Formula; Space group; Functional; Transverse elastic wave velocity in the polycrystal [km s⁻¹]; Debye temperature from elastic constants [K]
WMoTi₂Ge₄Si₄; C222; DFT-r2SCAN; 3.873; 521.8
GaAlZnSiAs₄; I4̄; DFT-HSE06; 3.192; 374.5
Cu₂Ni₈Co₂W₃Mo; I4/mmm; PET-OMat-S (machine-learned potential); 2.194; 321.4
Cd₆SSe₄Te; C2; DFT-PBEsol; 1.660; 182.3
Al₅ScAs₅Se; P1; MACE-MPA-0 (machine-learned potential); 2.998; 372.4
K2AgAuSeS; Cm; MACE-MPA-0 (machine-learned potential); 1.721; 189.4
SnCd₂K₂Rb₂Si; Amm2; PET-OMat-S (machine-learned potential); 1.415; 138.7
intermetallic Ni₇Cu₂; P6̄2m; DFT-PBEsol; 2.647; 403.2
intermetallic LiZn₃Sc₈Ni₄; I4/mmm; PET-OMat-S (machine-learned potential); 2.763; 354.1
ZnAgCuSiS₂Te₂; C2; SevenNet-0 (machine-learned potential); 1.628; 189.1
indium gold bismuth antimonide (In₃Au₆BiSb₂); Cm; SevenNet-l3i5 (machine-learned potential); 0.950; 111.0
CdCu₂SiTe₃S; Pc; SevenNet-l3i5+D3(BJ) (machine-learned potential); 1.696; 194.6
magnesium yttrium hafnium oxide (MgY₂HfO₆); P2₁/c; DFT-PBEsol; 3.463; 502.3
Ca6CuPd2Au3; Cmmm; SevenNet-0 (machine-learned potential); 1.665; 194.5
Cd3Zn2Te4Se; Cm; PET-MAD-S 1.6 (machine-learned potential); 1.738; 184.5
scandium aluminum indium nitride (Sc₂AlIn₃N₆); P31m; DFT-PBEsol; 3.202; 442.6
WTaZrHfSi₂; Pmn2₁; MACE-MPA-0 (machine-learned potential); 3.100; 398.1
potassium lithium silver selenide (K₄Li₃AgSe₄); I4̄2m; PET-MAD-S 1.6 (machine-learned potential); 2.145; 242.6
Cd₆Te₃S₂Se; Cm; Stillinger-Weber (force field); 2.158; 231.1
CsAg2BrCl2; Cmcm; SevenNet-l3i5 (machine-learned potential); 1.018; 103.8
intermetallic Y₃CuZnAg; I4/mmm; PET-OMAD-S (machine-learned potential); 2.148; 256.6
cadmium magnesium zinc oxide (Cd₂MgZn₃O₆); Cm; MACE-MPA-0 (machine-learned potential); 2.369; 332.5
cesium rubidium copper fluoride (CsRbCu₂F₆); I422; DFT-PBEsol; 1.920; 256.6
Mg₂Sn₂Pb₄Te₃S₅; P1; PET-OMAD-S (machine-learned potential); 1.588; 175.6
Pd₂Pt₂La₄AsP₃; Imm2; MACE-MPA-0 (machine-learned potential); 2.095; 250.8
yttrium iridium silicide (Y₂IrSi); Amm2; DFT-PBEsol; 2.069; 250.0
intermetallic Ta₃TiCu₆Ga₂; Cm; PET-OMat-S (machine-learned potential); 2.269; 309.9
NbTl₂CsTe₂Se₂; Fmm2; PET-OMat-S (machine-learned potential); 1.055; 104.0
tantalum molybdenum tungsten nitride (Ta₄Mo₃WN₄); I4mm; PET-OMat-S (machine-learned potential); 3.384; 482.9
intermetallic Cu₈Ti₂Pt; C2/m; EAM (force field); 1.744; 250.4
intermetallic HfTa₃; P4/mmm; DFT-PBEsol; 1.830; 232.3
Na5AuBr3Cl; Cm; PET-MAD-S 1.6 (machine-learned potential); 1.802; 202.8